Simulation summary

According to PBEsol on r2SCAN+rVV10 geometries, a short-circuited W(110)/Hf₀.₅Zr₀.₅O₂(001)/W(110) capacitor with a polar Pca2_1 film (8 cation planes thick, ordered alloy, bcc W strained to fit the film, abrupt single-domain model, polarization counted from cubic fluorite, with 1/2 O removed and 1/2 F added for each outermost cation at its top interface, polarized toward the top interface) (remark: not checked against measurements; includes any change in the interface's reconstruction) has an energy change from the stoichiometric interface (relative to O2 and F2 at 0 K, uncorrected) of 0.41 eV per O replaced.